First-principles data

## LaBC [I4mm], (100) surface plane, t_film = 6.0 Å
DFT (PBEsol) results
workfunction: 3.52 eV

## PtPdAlZn [Fmmm]
DFT (PBE) results
DOS near EF (about ±0.4 eV): 0.305 states/eV per atom

## beta-tin Si [I41/amd], (001) surface, 4.0 Å film
DFT (PBEsol) results
workfunction: 4.23 eV
lab value: Si (Fd-3m): work function 4.85 eV (single crystal, (001) face, 2x1 reconstructed clean surface)

## Cd5S2Se2Te [Imm2], (100) surface, 4.3 Å film
DFT (PBEsol) results
specific surface energy: 0.29 J/m²

## cubic SrF2 [Fm-3m], (111) surface, 13.2 Å film
PET-MAD-S 1.6 (machine-learned potential) results
specific surface energy: 0.45 J/m²
lab value: surface energy 0.43 J/m² (single crystal, (111) face, cleavage)

## Be2Co4GaGe [R-3m]
DFT (PBEsol) results
V/N: 10.1 A^3/atom

## Lu₂Co₃Ru₃B₄ [Cmmm]
DFT (PBEsol) results
calculated E_gap: 0.00 eV

## Al₃PAs₂ [Cc], (010) surface plane, t_film = 17.9 Å
SCAN results
electron affinity (EA): 4.46 eV